Calculated properties

Compound	Symmetry	Case	Functional	Remark	Result
F-covered AlN(0001) (3 F per 4 topmost Al)	-	surface Al atom (bonded to 3 N, and to Cl of the adsorbate; 1.7 Å below the adsorbate-free surface's top heavy atom) beside reacted AlCl3 (split into AlCl2 (on Al and F) and Cl (on Al)), 1.00 nm⁻² coverage	r2SCAN ΔSCF on r2SCAN+rVV10 geometries	its lab check passed, but had no case like this; the slab has an unscreened polarization field; other products may be lower	final-state term of ΔEB(Al 2p3/2) relative to the substrate peak 0.14 eV
intermetallic Ta3Ga2	No. 127	r²SCAN geometry	LAK + Boltzmann transport with a constant relaxation time	the same calculation in r2SCAN missed its lab check on Hall coefficients for a constant mean free path; so anisotropic that a polycrystal's value can lie far from the mean	ordinary Hall coefficient for B ∥ a and ωcτ ≪ 1 at 295 K (RH < 0 for electrons) 3.44 ×10⁻¹⁰ m³/C; low-field ordinary Hall coefficient RH at 295 K for B ∥ c 0.605 ×10⁻¹⁰ m³/C; direction-averaged ordinary low-field Hall coefficient RH at 295 K (negative for electrons) 2.49 ×10⁻¹⁰ m³/C
intermetallic Ni3Sn2	No. 62	r2SCAN-relaxed structure, b < a < c	PBEsol + Boltzmann transport with a constant relaxation time	the same calculation in r2SCAN missed its lab check on Hall coefficients for a constant mean free path	ordinary Hall coefficient for B ∥ a and ωcτ ≪ 1 at 295 K (RH < 0 for electrons) 1.73 ×10⁻¹⁰ m³/C; ordinary Hall coefficient for B ∥ b and ωcτ ≪ 1 at 295 K (RH < 0 for electrons) 3.45 ×10⁻¹⁰ m³/C; low-field ordinary Hall coefficient RH at 295 K for B ∥ c -0.793 ×10⁻¹⁰ m³/C; direction-averaged ordinary low-field Hall coefficient RH at 295 K (negative for electrons) 1.46 ×10⁻¹⁰ m³/C
a-Al2O3 with a surface OH coverage of 7.2 per nm²	-	(tert-butyl)phosphine adsorbed, 1.11 nm² supercell	rev-vdW-DF2//r2SCAN+rVV10	not checked against measurements; one patch of a glass that a learned potential made; the slab has a lower form	energy of molecular adsorption, with negative values meaning bound -0.86 eV
a-SiO2 with a surface OH coverage of 4.1 per nm²	-	reaction O-H* + Al(iBu)3 → O-Al(iBu)2* + isobutane (Al(iBu)3 = triisobutylaluminium), 1.45 nm² supercell, gas pressure 10 Pa	transition-state theory on rev-vdW-DF2//r2SCAN+rVV10	this method missed its lab check on sticking probabilities; one patch of a glass that a learned potential made; the adsorbed and transition states count from slightly different forms of the surface; the reference surface relaxed to a lower form; the slab has a lower form	log10 of the net rate per site in s⁻¹ at 150 °C, ignoring competing reactions 4.3; log10 of the net rate per site in s⁻¹ at 250 °C, ignoring competing reactions 4.2; log10 of the net rate per site in s⁻¹ at 350 °C, ignoring competing reactions 3.8; log10 of the net rate per site in s⁻¹ at 450 °C, ignoring competing reactions 3.0
(111)-stacked superlattice of perovskite-structured SrTiO3 and CaHfO3	-	2 and 2 cation planes in turn, stress-free, space group R3	PBEsol	not checked against measurements	lowest optical phonon frequency at q = 0 (40-atom cell, no non-analytic correction) 77 cm^-1; highest zone-centre optical phonon frequency in the 40-atom cell without LO-TO splitting 829 cm^-1
a free-standing (-111) film of 5 cation layers cut from monoclinic (P21/c) HfO2	-	with 2 × (O replaced by NH) on each face per 44 Å² cell	one-shot HSE06 on r2SCAN+rVV10 orbitals and geometries	not checked against measurements; sensitive to the arrangement of H; the k-mesh can miss a band edge	electron affinity measured from the bulk EC to the mean of the two surface vacuum levels 1.07 eV
ring species cyclo[CH(CH2CH3)CH2CH2CH2CH2] adsorbed on Si-terminated IrSi(011), axes ordered b < a < c	-	-	detailed balance with unit sticking on r2SCAN+rVV10//rev-vdW-DF2	the same calculation in rev-vdW-DF2 missed its lab check on binding energies	log10 of the desorption rate constant in s⁻¹ at 200 °C 9.1; log10 of the desorption rate constant in s⁻¹ at 300 °C 10.4; log10 of the desorption rate constant in s⁻¹ at 400 °C 11.3
free-standing (011) slab of monoclinic (P21/c) Hf0.5Zr0.5O2 with 8 cation layers	-	Hf planes alternating with Zr planes, H2O coverage: 1 per 38 Å² cell on each face	r2SCAN+rVV10	not checked against measurements	formation energy relative to monoclinic P21/c bulk and gas-phase H2O at 0 K 262.5 meV per cation
gas-phase reaction [CuEt]2 → 2 CuEt	-	-	a collision-limit estimate on PBE0-D3(BJ)	not checked against measurements; the dimer is a loose pair	log10(k∞,max/s⁻¹) at 200 °C 7.0; log10(k∞,max/s⁻¹) at 300 °C 9.1; log10(k∞,max/s⁻¹) at 400 °C 10.5
reaction of the HF2⁻ anion with SiF3–OSi(OSiH3)3 (model compound for SiO2) that cleaves the Si–O linkage in water	-	1 M etchant, 3 more waters treated explicitly, associative channel	r2SCAN-D4/SMD//B3LYP-D4	this method missed its lab check; no saddle was found, so a constrained structure stands in for it	ΔG_TS1 relative to the sum of the isolated reactants (Si–F bond making, T = 25 °C) 19.8 kJ/mol; relative Gibbs energy of TS4 (Si-O bond breaking, 25 °C, separated reactants set to zero) -29.0 kJ/mol
low-density a-InGaZnO4 (ρ = 5.53 g/cm³)	-	Zn atom (bonded to 4 O at 1.89 to 2.01 Å), defect-free, melt-quenched sample 4	r2SCAN	such values missed their lab check; a learned potential made the glass	⁶⁷Zn NQCC (C_Q) -19.4 MHz; quadrupolar asymmetry parameter ηQ 0.86
cleavage of hydrogen from surface-bound CH2NCH, with CHNCH and H both staying adsorbed, on tetragonal MoSi2(112) terminated by silicon	-	-	harmonic transition-state theory on rev-vdW-DF2	this method missed its lab check on barriers; the surface itself rearranges; the barrier may be too low, as DFT didn't follow the whole path	log10(k1/s⁻¹), forward step, T = 200 °C 0.8; log10(k1/s⁻¹), forward step, T = 300 °C 2.9; log10(k1/s⁻¹), forward step, T = 400 °C 4.4; log10 kb (s⁻¹ per site, unit coverages) at 300 °C 5.1
short-circuited Ru(0001)/Pca2_1-Hf0.5Zr0.5O2(111)/Ru(0001) heterostructure	-	6 cation planes thick, ordered alloy, hcp Ru strained to fit the film, abrupt single-domain model, polarization counted from cubic fluorite, with 1/2 O added and 1/2 H added for each outermost cation at its top interface	r2SCAN+rVV10	not checked against measurements; such voltages were far off in lab checks, mostly with the wrong sign	built-in voltage Vbi (top minus bottom electron barrier, D = 0) 0.40 V
perovskite BaTiO3 with 1 Si for Ti in 8 formula units	-	stress-free, space group R3m, pseudocubic axes a ≤ b ≤ c, single domain at 0 K and fixed strain	LDA	the same calculation in r2SCAN+rVV10 missed its lab check; functionals give different space groups; the cell is polar, so this may be a frozen ferroelectric's response	mean static relative permittivity 119; static dielectric constant ε0 in the a direction 119; static κ along the b axis 119; static permittivity εc 119
bare Si(001) slab with the (2×1) reconstruction	-	band of the Ge-Si stretch of SiH3 bonded to Ge (mixed with the motion of the slab's own bonds; one mode per cell) at the reacting site after the step SiH4(g) → SiH3* + H* (at neighbouring atoms of two dimers in one row (bare Ge and bare Ge)), cell area 2.4 nm²	rev-vdW-DF2	the product may have lower forms	vibrational frequency in the harmonic approximation 338 cm^-1
FeSi-type ruthenium monosilicide	-	hydrogen in an interstitial position (H_i), chemical potentials referenced to the elemental phases	rev-vdW-DF2 with HSE06 band edges	an unsure finite-size correction; not checked against measurements	E_form (EF at midgap) 0.75 eV; preferred defect charge q with the electron chemical potential at mid-gap 1 e
the reaction Mo((CH3)3CN)2Cl2* + Al(CH3)3* → Mo((CH3)3CN)2Cl* + Al(CH3)3Cl* on Mo(110)	-	-	r2SCAN+rVV10//rev-vdW-DF2	this method puts whole depositions too far uphill; a pose with a barely broken bond is lower	reaction energy E_rxn, non-interacting separate adsorbates 1.18 eV
the reaction Ru(CO)5(g) → Ru(s) + 5 CO(g)	-	-	r2SCAN+rVV10//rev-vdW-DF2	this method missed its lab check, putting depositions too far uphill	ΔEel for the reaction 3.63 eV; reaction free energy at 200 °C with each gas at 1 bar 0.71 eV; reaction free energy at 300 °C with each gas at 1 bar 0.15 eV; reaction free energy at 400 °C with each gas at 1 bar -0.39 eV
product complex for CH3CH2OH + Si(OCH3)(OSiH3)3 → CH3OH + Si(OSiH3)3(OCH2CH3) in the gas phase	-	singlet; second reactant: a molecular model of a methoxy group; surface modeled: silica	PBE0-D3(BJ)//ωB97X-D3(BJ)	not checked against measurements	enthalpy at 298 K with respect to the infinitely separated reactants -30.5 kJ/mol
Ti(N(CH3)2)4 adsorbed on Si-terminated TiSi(210) (axes b < c < a)	-	-	RPBE//rev-vdW-DF2	the same calculation in rev-vdW-DF2 missed its lab check; some starts fell apart, so it may be short-lived	adsorption energy E_ads (negative = bound) 0.63 eV; ΔEf [Ti(s), CH4(g), NH3(g), H2(g) reference] 8.36 eV
intermetallic LaAuAl3	No. 107	r²SCAN geometry	PBEsol + Boltzmann transport with a constant mean free path	not checked against measurements	orbital contribution to the transverse MR ratio (3-axis avg., B·λ = 100 T·nm) 0.67 %; orbital contribution to the transverse MR ratio (3-axis avg., B·λ = 1000 T·nm) 23 %; orbital LMR at B × MFP = 100 T nm (mean of three axes) 0.23 %; orbital LMR at B × MFP = 1000 T nm (mean of three axes) 7.3 %
free-standing wurtzite (P6_3mc) ZnO(10-10) slab with 6 cation layers	-	2×1 cell, with 1 × (O replaced by 2 Cl) on each face per 34 Å² cell	r2SCAN+rVV10	the same calculation in HSE06 missed its lab check; the k-mesh can miss a band edge	IE from the bulk valence band edge (two-face mean) 7.14 eV
wurtzite gallium nitride	-	fluorine in an interstitial position (F_i), [defect] = 1×10²⁰ cm⁻³, q = -1, ignoring scattering from mobile carriers	PBEsol (partly with r2SCAN force constants) + T-matrix and Boltzmann transport	the same calculation in r2SCAN missed its lab check on dopants that give free carriers; the defect's scattering is probably a little low	300 K lattice thermal conductivity k⊥c 155 W m⁻¹ K⁻¹; phonon thermal conductivity parallel to the c-axis at room temperature 152 W m⁻¹ K⁻¹
Mg and Si co-doped wurtzite Al0.75Sc0.25N (4.17% and 4.17% of cation sites, respectively)	-	zero stress, one Al32Sc12Si2Mg2N48 special quasirandom structure (SQS), single-domain	LDA	not checked against measurements	elastic modulus C11 321 GPa; elastic modulus C12 154 GPa; elastic modulus C13 134 GPa; elastic modulus C33 225 GPa; elastic modulus C44 101 GPa
gas-phase reaction BCl2(NC4H8) → BCl2 + NC4H8	-	NC4H8: pyrrolidino	PBE0-D3(BJ)	not checked against measurements	DH_298 (bond dissociation enthalpy) 506.7 kJ/mol; ΔS_rxn at 298 K and 1 bar 192 J/(mol K)
the gas-phase reaction AlH3(NMe3) + NH3 → AlH2(NH2)(NMe3) + H2	-	-	transition-state theory on ωB97M-V//PBE0-D3(BJ)	not checked against measurements; the barrier from the reactants' complex may be much higher	decadic logarithm of the rate per molecule (s⁻¹) at T = 200 °C with 100 Pa of the co-reactant -5.4; decadic logarithm of the rate per molecule (s⁻¹) at T = 300 °C with 100 Pa of the co-reactant -4.0; decadic logarithm of the rate per molecule (s⁻¹) at T = 400 °C with 100 Pa of the co-reactant -2.9
gas-phase addition reaction of MoOCl4 with H2 giving MoH(OH)Cl4	-	-	transition-state theory with Eckart tunneling on PBE0-D3(BJ)//ωB97X-D3(BJ)	not checked against measurements; may be far slower at low pressure	log10 of the high-pressure-limit rate constant (cm³ molecule⁻¹ s⁻¹) at 100 °C -39.1; log10 of the high-pressure-limit rate constant (cm³ molecule⁻¹ s⁻¹) at 200 °C -33.8; log10 of the high-pressure-limit rate constant (cm³ molecule⁻¹ s⁻¹) at 300 °C -30.1; log10 of the high-pressure-limit rate constant (cm³ molecule⁻¹ s⁻¹) at 400 °C -27.4
the aqueous reaction Br2 + Al(OH)2(SbH2)(H2O) → SbH2Br + AlBr(OH)2(H2O)	-	undissociated molecules at 1 mol/L in pure water, no explicit solvent	PBE0-D3(BJ)/SMD//B3LYP-D4	checked against only a few measurements	reaction free energy at 25 °C -301.0 kJ/mol
Ga2O3 in the amorphous phase	-	Ga atom (bonded to 4 O; to 5 O without the defect; 3.17 Å from the defect) at an O vacancy (charge +2; the missing O was bonded to 3 Ga; nearest metals Ga at 2.1 Å, Ga at 2.4 Å, Ga at 3.0 Å, Ga at 3.2 Å and Ga at 3.5 Å)	LAK on r2SCAN geometries	such values missed their lab check; a learned potential made the glass; the structure isn't a minimum in HSE06; includes a lasting rearrangement of the glass	C_Q(⁷¹Ga) -12.4 MHz
an isolated pair of neutral P and Mo atoms	-	lowest electronic state found, positive if the Mo end is positive	scalar-relativistic r2SCAN	-	μ at 1.8 Å separation 2.42 D; μ at 2 Å separation 3.16 D
amorphous In-Ga mixed oxide with a molar In-to-Ga ratio of 1:5	-	In atom (neighbours O at 2.10, 2.10, 2.15, 2.24, 2.25 and 2.32 Å; nearest metal Ga at 2.92 Å; 4.6 Å from the defect) at interstitial H (charge 0; as H on metal; nearest metals Ga at 2.2 Å, In at 2.8 Å, Ga at 2.8 Å, Ga at 3.0 Å and Ga at 3.1 Å)	HSE06 on r2SCAN geometries	a learned potential made the glass; the structure isn't a minimum in HSE06; this form is never the stable one in HSE06	s-orbital spin population in the atom's PAW sphere 0.001 electrons; p-projected spin density integrated over the atomic PAW sphere 0.001 electrons; spin-up minus spin-down d occupation in the atom's PAW sphere 0.001 electrons